Computed values

Ti$_6$Fe$_5$Co in Cmmm / r2SCAN / electron occupation of the 3d subshell per titanium atom 2.9 / mean energy of the filled titanium 3d states measured from the Fermi level -2.35 eV / electron occupation of the 3d subshell per iron atom 7.0 / mean energy of the filled iron 3d states measured from the Fermi level -1.98 eV / electron occupation of the 3d subshell per cobalt atom 7.8 / mean energy of the filled cobalt 3d states measured from the Fermi level -2.54 eV
V$_5$W$_4$Ru in P4/mmm / r2SCAN / V–Ru nearest-neighbor distance 2.63 Å / V–W nearest-neighbor distance 2.64 Å
PdAsSe3 in P21/m / r2SCAN+rVV10 / interband imaginary permittivity ε″ at 3 eV 13 / interband imaginary permittivity ε″ at 5 eV 5.4
Sr2CuIn3 in Cm / r2SCAN / interband imaginary permittivity ε″ at 0.5 eV 30 / interband imaginary permittivity ε″ at 0.75 eV 32 / interband imaginary permittivity ε″ at 1 eV 31 / interband imaginary permittivity ε″ at 1.25 eV 22 / interband imaginary permittivity ε″ at 1.5 eV 25 / interband imaginary permittivity ε″ at 2 eV 24
Li$_2$Ni$_3$SbO$_8$ in R$\bar{3}$ / r2SCAN+U / total magnetic moment per atom 0.21 μB per atom
Hg$_2$Co$_2$O$_2$(SO$_4$)$_2$·H$_2$O in Pbcm / r2SCAN+U / hole effective mass along b 30 mₑ / hole effective mass along c 37 mₑ
CsSc2F7 in Cmmm / r2SCAN / cesium electric field gradient (V$_{zz}$) -10.1 ×10²¹ V/m² / asymmetry parameter η of the Cs EFG tensor 0.91 / magnitude of C$_Q$(Cs) 0.834 MHz / highest nuclear quadrupole resonance frequency of cesium 0.163 MHz / scandium electric field gradient (V$_{zz}$) -2.50 ×10²¹ V/m² / asymmetry parameter η of the Sc EFG tensor 0.04
Ta$_3$FeN in Cmcm / r2SCAN / fractional change in magnetic moment per fractional change in volume 2.83 / bulk modulus 254 GPa
Rb$_2$EuCl$_4$ in I4/mmm / r2SCAN+rVV10 / conduction-band effective mass parallel to the ab plane 0.45 mₑ / effective electron mass in the c direction 0.48 mₑ
Zr$_2$Se in P6$_3$/mmc / r2SCAN / 400–700 nm absorption cross section per volume of a sphere in water in the small-particle limit 13 μm²/μm³ / 700–1350 nm absorption cross section per volume of a sphere in water in the small-particle limit 3.7 μm²/μm³
Ti$_6$CrGa$_2$ in P$\bar{6}$2m / r2SCAN / ρλ product along the least favorable axis 56.9 ×10⁻¹⁶ Ω m²
SrPdBi$_2$ in P4/nmm / r2SCAN+rVV10 / bare conduction-electron plasma energy E$_p$ 5.04 eV / lowest bare plasma energy over all polarisations 1.82 eV / lowest bulk plasmon energy 2.68 eV / transparency window width above the plasmon energy 0.00 eV / negative of the ratio of the real to the imaginary part of the permittivity at 633 nm 1.0 / opaque-surface solar absorptance α$_{sol}$ 35 %